Simulation summary

- orthorhombic GeSi2O6 (C222, #21), under biaxial strain of +0.8% in the (010) plane: PET-OMAD-S (machine-learned potential) total energy per atom referenced to zero strain 0.967 meV per atom, ⟨σ_∥⟩ (tension positive) 1.311 GPa
- cubic Ni3Al (Fm-3m, #225), pressurized to 12 GPa: PBEsol unit cell dimension a 5.498 Å, mass per unit volume 8.116 g/cm³, mean NN distance 2.381 Å, minimum distance from Al to its nearest neighbors 2.381 Å, d_max from Al to its first coordination shell 2.381 Å, relative change in volume ΔV/V_0 -5.183 % [measured: Ni3Al (Pm-3m) at ambient pressure: density 7.45 g/cm³]
- orthorhombic PbSi3C2Ge2 (Amm2, #38): r2SCAN theoretical band gap 0.00 eV
- rhombohedral BiAlO3 (R3m, #160), under biaxial strain of +1.2% in the (0001) plane: r2SCAN V/N 11.4 Å3/atom
- monoclinic MgMnZnN3 (Cc, #9): PET-OMat-S (machine-learned potential) incompressibility 136 GPa
- monoclinic Y6ScInN8 (P2/m, #10): PBE+rVV10L theoretical lowest direct bandgap 0.491 eV
- tetragonal ScTaO4 (I41md, #109): SevenNet-0 (machine-learned potential) formation enthalpy -3.22 eV per atom
- MoTe2, sheet, +1.5% biaxial strain in its plane: BLYP vacuum work function 4.55 eV